Simulation summary

At the r²SCAN level, Co2SbAsS2 (P21, no. 4) shows a theoretical bandgap of 0.8 eV.
At the HSE level, LiTi2IO6 (R3) shows an E_form of -2.0 eV per atom.
According to vdW-DF, Zr2NbVN4 (P3m1, no. 156) (remark: doubtful: it includes the strain energy of another functional's geometry) has an E_form of -1.5 eV per atom.
According to PET-OMat-S (machine-learned potential), CaLa2Ru (R-3m, no. 166) (remark: without LO-TO splitting) has an ω_max(Γ) of 132 cm-1.
At the HSE level, Heusler TiFe2Sn (remark: without LO-TO splitting) shows an ω_max(Γ) of 294 cm-1.
According to HSE, BaScAgS2Se (Cmcm, no. 63) has a theoretical bandgap of 2.0 eV.
At the r²SCAN level, Ti3WPd2 (Cmmm, no. 65) (3 GPa) shows an average DOS within approximately ±0.2 eV of the Fermi level of 0.893 states/eV per atom.
At the WC level, Cu2Si (Fm-3m, no. 225) shows a mean atomic volume of 14 Å³ per atom.
At the GGA-PBEsol level, Ca3InN (Pm-3m, no. 221) shows an E_form of -0.7 eV per atom.
At the r²SCAN+SOC level, TaNbGe2Si2 (Amm2, no. 38) shows a theoretical bandgap of 0.0 eV.
At the r²SCAN level, Cs2Al2Se3S (Pm, no. 6) (remark: doubtful) shows a hole conductivity effective mass (directional harmonic mean) of 3.036 m_0.
At the PET-OMAD-S (machine-learned potential) level, VCoGe (P63/mmc, no. 194) ((0001) in-plane biaxial strain of -2.4%) shows a lowest optical phonon frequency at Γ (imaginary shown as negative) of 66.76 cm-1.
At the LAK level, ZnScGaSe2STe (P1, no. 1) shows an electron band mass of 0.80 m_0.
At the r²SCAN level, Ca4AsPF2 (Pmm2, no. 25) shows a hole conductivity effective mass (directional harmonic mean) of 0.382 m_0, a highest Γ-point phonon frequency of the simulation cell of 336.8 cm-1 and an E_mix (ref. Ca2PF and Ca2AsF, both Pmmn) of 1.689 meV atom⁻¹.
According to MACE-MPA-0 (machine-learned potential), Ba2Al3GaO8 (P1, no. 1) has a speed of sound (shear waves, polycrystal) of 3.085 km s⁻¹ and an elastic-constant Debye temperature T_D of 408.8 K.
According to PET-OMat-S (machine-learned potential), CaRhP (P-6m2, no. 187) has a mean atomic volume of 20 Å³ per atom.